{"compound": "Ti2NbMoN2 (titanium niobium molybdenum nitride)", "space_group": "P4mm, #99", "method": "WC", "remark": "doubtful: it includes the strain energy of another functional's geometry", "energy of mixing from TiMoN and TiNbN in the P4/nmm structure [meV/atom]": 36.76}
{"compound": "Ti4Nb3MoN4 (titanium niobium molybdenum nitride)", "space_group": "I4mm, #107", "method": "AM05", "remark": "doubtful: it includes the strain energy of another functional's geometry", "energy of mixing from TiMoN and TiNbN in the P4/nmm structure [meV/atom]": 72.17}